Relaxed structures from a DFT study of the reaction F* + BF2* → BF3 (ligand's removal by a reducing agent's fragment; following BF3 → BF2* + F*; the grafted B is bonded to one Pt of the surface) on bare Pt(111)

They can include metastable forms and reference structures, such as a clean host or a free molecule. Learned potentials proposed many of the starting structures, and made any amorphous part.

A slab (BF3Pt64), relaxed in r2SCAN+rVV10 with the first 32 atoms held:
68
Lattice="11.1024 0 0 -5.5512 9.615 0 0 0 22.5" pbc="T T F"
Pt 0 1.603 6
Pt 2.776 1.603 6
Pt 5.551 1.603 6
Pt 8.327 1.603 6
Pt -1.388 4.006 6
Pt 1.388 4.006 6
Pt 4.163 4.006 6
Pt 6.939 4.006 6
Pt -2.776 6.41 6
Pt 0 6.41 6
Pt 2.776 6.41 6
Pt 5.551 6.41 6
Pt -4.163 8.814 6
Pt -1.388 8.814 6
Pt 1.388 8.814 6
Pt 4.163 8.814 6
Pt 1.388 0.801 8.266
Pt 4.163 0.801 8.266
Pt 6.939 0.801 8.266
Pt 9.715 0.801 8.266
Pt 0 3.205 8.266
Pt 2.776 3.205 8.266
Pt 5.551 3.205 8.266
Pt 8.327 3.205 8.266
Pt -1.388 5.609 8.266
Pt 1.388 5.609 8.266
Pt 4.163 5.609 8.266
Pt 6.939 5.609 8.266
Pt -2.776 8.012 8.266
Pt 0 8.012 8.266
Pt 2.776 8.012 8.266
Pt 5.551 8.012 8.266
Pt 2.778 0.006 10.503
Pt 5.55 0.006 10.504
Pt -1.388 2.415 10.532
Pt 1.39 2.405 10.507
Pt 4.164 2.423 10.531
Pt 6.937 2.404 10.507
Pt -0.002 4.8 10.536
Pt 2.794 4.801 10.53
Pt 5.535 4.801 10.529
Pt 8.329 4.801 10.535
Pt -1.387 7.212 10.503
Pt 1.394 7.205 10.498
Pt 4.164 7.21 10.508
Pt 6.933 7.205 10.497
Pt 2.776 9.612 10.499
Pt 5.551 9.613 10.499
Pt 0.013 1.579 12.772
Pt 2.78 1.593 12.786
Pt 5.549 1.592 12.787
Pt 8.315 1.579 12.772
Pt -1.386 4.004 12.848
Pt 1.411 4.014 12.782
Pt 6.919 4.013 12.781
Pt -2.785 6.435 12.774
Pt 0.011 6.435 12.774
Pt 2.774 6.42 12.79
Pt 5.556 6.421 12.788
Pt -4.162 8.816 12.788
Pt -1.387 8.818 12.788
Pt 1.388 8.815 12.788
Pt 4.164 8.809 12.787
Pt 4.165 4.01 12.969
F -1.399 3.999 14.796
B 4.176 3.999 14.976
F 4.095 2.87 15.656
F 4.264 5.12 15.667

A slab (BF3Pt64), relaxed in r2SCAN+rVV10 with the first 32 atoms held:
68
Lattice="11.1024 0 0 -5.5512 9.615 0 0 0 22.5" pbc="T T F"
Pt 0 1.603 6
Pt 2.776 1.603 6
Pt 5.551 1.603 6
Pt 8.327 1.603 6
Pt -1.388 4.006 6
Pt 1.388 4.006 6
Pt 4.163 4.006 6
Pt 6.939 4.006 6
Pt -2.776 6.41 6
Pt 0 6.41 6
Pt 2.776 6.41 6
Pt 5.551 6.41 6
Pt -4.163 8.814 6
Pt -1.388 8.814 6
Pt 1.388 8.814 6
Pt 4.163 8.814 6
Pt 1.388 0.801 8.266
Pt 4.163 0.801 8.266
Pt 6.939 0.801 8.266
Pt 9.715 0.801 8.266
Pt 0 3.205 8.266
Pt 2.776 3.205 8.266
Pt 5.551 3.205 8.266
Pt 8.327 3.205 8.266
Pt -1.388 5.609 8.266
Pt 1.388 5.609 8.266
Pt 4.163 5.609 8.266
Pt 6.939 5.609 8.266
Pt -2.776 8.012 8.266
Pt 0 8.012 8.266
Pt 2.776 8.012 8.266
Pt 5.551 8.012 8.266
Pt 2.777 0.008 10.506
Pt 5.549 0.008 10.504
Pt -1.388 2.416 10.533
Pt 1.391 2.403 10.507
Pt 4.163 2.427 10.536
Pt 6.937 2.405 10.507
Pt -2.771 4.802 10.534
Pt -0.002 4.805 10.528
Pt 2.792 4.804 10.524
Pt 5.534 4.803 10.529
Pt -1.39 7.216 10.503
Pt 1.395 7.208 10.498
Pt 4.166 7.211 10.51
Pt 6.931 7.204 10.501
Pt 2.777 9.612 10.5
Pt 5.55 9.612 10.499
Pt 0.013 1.579 12.771
Pt 2.782 1.598 12.798
Pt 5.548 1.596 12.791
Pt 8.314 1.581 12.772
Pt -1.389 4.005 12.845
Pt 1.404 4.015 12.767
Pt 6.922 4.014 12.775
Pt -2.787 6.438 12.775
Pt 0.011 6.438 12.771
Pt 2.773 6.424 12.788
Pt 5.553 6.419 12.801
Pt -4.162 8.817 12.788
Pt -1.388 8.82 12.789
Pt 1.387 8.819 12.788
Pt 4.165 8.811 12.789
Pt 4.164 4.008 12.964
F -1.341 4.01 14.791
B 4.137 4.053 14.971
F 3.07 4.457 15.635
F 5.187 3.678 15.677

A slab (BF3Pt64), relaxed in r2SCAN+rVV10 with the first 32 atoms held:
68
Lattice="11.1024 0 0 -5.5512 9.615 0 0 0 22.5" pbc="T T F"
Pt 0 1.603 6
Pt 2.776 1.603 6
Pt 5.551 1.603 6
Pt 8.327 1.603 6
Pt -1.388 4.006 6
Pt 1.388 4.006 6
Pt 4.163 4.006 6
Pt 6.939 4.006 6
Pt -2.776 6.41 6
Pt 0 6.41 6
Pt 2.776 6.41 6
Pt 5.551 6.41 6
Pt -4.163 8.814 6
Pt -1.388 8.814 6
Pt 1.388 8.814 6
Pt 4.163 8.814 6
Pt 1.388 0.801 8.266
Pt 4.163 0.801 8.266
Pt 6.939 0.801 8.266
Pt 9.715 0.801 8.266
Pt 0 3.205 8.266
Pt 2.776 3.205 8.266
Pt 5.551 3.205 8.266
Pt 8.327 3.205 8.266
Pt -1.388 5.609 8.266
Pt 1.388 5.609 8.266
Pt 4.163 5.609 8.266
Pt 6.939 5.609 8.266
Pt -2.776 8.012 8.266
Pt 0 8.012 8.266
Pt 2.776 8.012 8.266
Pt 5.551 8.012 8.266
Pt 11.099 0.001 10.504
Pt -1.387 2.415 10.52
Pt 1.387 2.403 10.504
Pt 4.166 2.412 10.536
Pt 6.94 2.413 10.522
Pt -0.024 4.799 10.52
Pt 2.782 4.795 10.529
Pt 8.324 4.798 10.529
Pt -4.162 7.208 10.495
Pt -1.387 7.209 10.504
Pt 1.382 7.198 10.498
Pt 4.166 7.199 10.5
Pt -2.773 9.612 10.501
Pt 0.004 9.613 10.5
Pt 2.775 9.612 10.498
Pt 5.56 4.784 10.561
Pt 8.334 1.549 12.763
Pt -0.002 1.592 12.79
Pt 2.766 1.584 12.773
Pt 5.567 1.568 12.78
Pt 1.343 3.999 12.774
Pt -2.769 6.445 12.769
Pt 0 6.4 12.792
Pt 2.764 6.412 12.769
Pt 5.564 6.417 12.774
Pt -4.166 8.815 12.787
Pt -1.383 8.811 12.788
Pt 1.387 8.795 12.789
Pt 4.169 8.797 12.785
Pt -1.402 4.004 12.924
Pt 4.198 3.995 12.854
Pt 6.99 4.005 12.918
B 8.299 3.975 14.659
F 4.077 4.01 14.798
F 8.313 2.837 15.363
F -2.782 5.098 15.386

A slab (BF3Pt64), relaxed in r2SCAN+rVV10 with the first 32 atoms held:
68
Lattice="11.1024 0 0 -5.5512 9.615 0 0 0 22.5" pbc="T T F"
Pt 0 1.602 6
Pt 2.776 1.602 6
Pt 5.551 1.602 6
Pt 8.327 1.602 6
Pt -1.388 4.006 6
Pt 1.388 4.006 6
Pt 4.163 4.006 6
Pt 6.939 4.006 6
Pt -2.776 6.41 6
Pt 0 6.41 6
Pt 2.776 6.41 6
Pt 5.551 6.41 6
Pt -4.163 8.814 6
Pt -1.388 8.814 6
Pt 1.388 8.814 6
Pt 4.163 8.814 6
Pt 1.388 0.801 8.266
Pt 4.163 0.801 8.266
Pt 6.939 0.801 8.266
Pt 9.715 0.801 8.266
Pt 0 3.205 8.266
Pt 2.776 3.205 8.266
Pt 5.551 3.205 8.266
Pt 8.327 3.205 8.266
Pt -1.388 5.609 8.266
Pt 1.388 5.609 8.266
Pt 4.163 5.609 8.266
Pt 6.939 5.609 8.266
Pt -2.776 8.012 8.266
Pt 0 8.012 8.266
Pt 2.776 8.012 8.266
Pt 5.551 8.012 8.266
Pt 0 0.002 10.504
Pt 5.55 0.022 10.54
Pt 8.321 -0.001 10.502
Pt 1.394 2.403 10.503
Pt 4.18 2.394 10.525
Pt 6.92 2.393 10.527
Pt 9.706 2.403 10.503
Pt -0.002 4.81 10.504
Pt 2.777 4.802 10.502
Pt 5.551 4.819 10.537
Pt 8.322 4.801 10.504
Pt -1.384 7.223 10.5
Pt 1.382 7.222 10.498
Pt 4.169 7.205 10.531
Pt 6.931 7.204 10.532
Pt -2.771 9.614 10.503
Pt -0.002 1.606 12.785
Pt 2.763 1.606 12.787
Pt 8.334 1.605 12.79
Pt -1.384 4.005 12.788
Pt 1.378 4.006 12.788
Pt 4.141 3.988 12.774
Pt 6.957 3.985 12.781
Pt -2.751 6.41 12.771
Pt -0.002 6.408 12.791
Pt 2.747 6.411 12.77
Pt 5.55 6.409 12.849
Pt -4.149 8.833 12.77
Pt -1.384 8.81 12.799
Pt 1.381 8.81 12.794
Pt 4.146 8.834 12.77
Pt 5.55 1.599 12.971
F 5.539 6.446 14.796
B 5.533 1.653 14.978
F 6.636 1.466 15.677
F 4.417 1.87 15.65

A slab (BF3Pt64), relaxed in r2SCAN+rVV10 with the first 32 atoms held:
68
Lattice="11.1024 0 0 -5.5512 9.615 0 0 0 22.5" pbc="T T F"
Pt 0 1.602 6
Pt 2.776 1.602 6
Pt 5.551 1.602 6
Pt 8.327 1.602 6
Pt -1.388 4.006 6
Pt 1.388 4.006 6
Pt 4.163 4.006 6
Pt 6.939 4.006 6
Pt -2.776 6.41 6
Pt 0 6.41 6
Pt 2.776 6.41 6
Pt 5.551 6.41 6
Pt -4.163 8.814 6
Pt -1.388 8.814 6
Pt 1.388 8.814 6
Pt 4.163 8.814 6
Pt 1.388 0.801 8.266
Pt 4.163 0.801 8.266
Pt 6.939 0.801 8.266
Pt 9.715 0.801 8.266
Pt 0 3.205 8.266
Pt 2.776 3.205 8.266
Pt 5.551 3.205 8.266
Pt 8.327 3.205 8.266
Pt -1.388 5.609 8.266
Pt 1.388 5.609 8.266
Pt 4.163 5.609 8.266
Pt 6.939 5.609 8.266
Pt -2.776 8.012 8.266
Pt 0 8.012 8.266
Pt 2.776 8.012 8.266
Pt 5.551 8.012 8.266
Pt 0 0.001 10.505
Pt 5.551 0.02 10.54
Pt 1.394 2.402 10.503
Pt 4.18 2.391 10.525
Pt 6.921 2.391 10.526
Pt 9.708 2.402 10.503
Pt 0 4.81 10.504
Pt 2.778 4.802 10.503
Pt 5.552 4.813 10.532
Pt 8.324 4.801 10.504
Pt -1.385 7.223 10.5
Pt 1.384 7.222 10.499
Pt 4.173 7.203 10.535
Pt 6.93 7.204 10.534
Pt -2.771 9.613 10.503
Pt 2.771 9.614 10.502
Pt 0 1.607 12.787
Pt 2.765 1.604 12.788
Pt 8.338 1.604 12.788
Pt -1.381 4.005 12.788
Pt 1.381 4.004 12.788
Pt 4.143 3.985 12.772
Pt 6.96 3.983 12.776
Pt -2.749 6.41 12.771
Pt 0 6.407 12.79
Pt 2.749 6.41 12.771
Pt 5.552 6.41 12.848
Pt -4.149 8.834 12.774
Pt -1.383 8.81 12.799
Pt 1.384 8.808 12.796
Pt 4.149 8.834 12.774
Pt 5.552 1.596 12.969
F 5.553 6.364 14.795
B 5.551 1.65 14.976
F 6.671 1.528 15.665
F 4.431 1.799 15.657

A slab (BF3Pt64), relaxed in r2SCAN+rVV10 with the first 32 atoms held:
68
Lattice="11.1024 0 0 -5.5512 9.615 0 0 0 22.5" pbc="T T F"
Pt 0 1.602 6
Pt 2.776 1.602 6
Pt 5.551 1.602 6
Pt 8.327 1.602 6
Pt -1.388 4.006 6
Pt 1.388 4.006 6
Pt 4.163 4.006 6
Pt 6.939 4.006 6
Pt -2.776 6.41 6
Pt 0 6.41 6
Pt 2.776 6.41 6
Pt 5.551 6.41 6
Pt -4.163 8.814 6
Pt -1.388 8.814 6
Pt 1.388 8.814 6
Pt 4.163 8.814 6
Pt 1.388 0.801 8.266
Pt 4.163 0.801 8.266
Pt 6.939 0.801 8.266
Pt 9.715 0.801 8.266
Pt 0 3.205 8.266
Pt 2.776 3.205 8.266
Pt 5.551 3.205 8.266
Pt 8.327 3.205 8.266
Pt -1.388 5.609 8.266
Pt 1.388 5.609 8.266
Pt 4.163 5.609 8.266
Pt 6.939 5.609 8.266
Pt -2.776 8.012 8.266
Pt 0 8.012 8.266
Pt 2.776 8.012 8.266
Pt 5.551 8.012 8.266
Pt 0 0.002 10.504
Pt 2.78 -0.001 10.503
Pt 5.551 0.021 10.54
Pt 8.322 -0.001 10.502
Pt 1.394 2.403 10.503
Pt 4.181 2.392 10.525
Pt 6.921 2.392 10.526
Pt 9.708 2.403 10.503
Pt 0 4.811 10.504
Pt 2.778 4.802 10.503
Pt 5.551 4.814 10.533
Pt 8.324 4.802 10.503
Pt -1.384 7.223 10.5
Pt 1.384 7.223 10.499
Pt 4.172 7.204 10.534
Pt 6.93 7.204 10.534
Pt 0 1.608 12.786
Pt 2.765 1.606 12.788
Pt 8.337 1.606 12.788
Pt -1.381 4.006 12.788
Pt 1.381 4.006 12.788
Pt 4.143 3.987 12.774
Pt 6.96 3.986 12.776
Pt -2.749 6.412 12.771
Pt 0 6.409 12.79
Pt 2.749 6.412 12.771
Pt 5.551 6.411 12.848
Pt -4.149 8.836 12.773
Pt -1.383 8.811 12.799
Pt 1.383 8.811 12.796
Pt 4.149 8.835 12.773
Pt 5.552 1.598 12.969
F 5.554 6.371 14.796
B 5.551 1.657 14.976
F 6.676 1.587 15.663
F 4.426 1.758 15.659
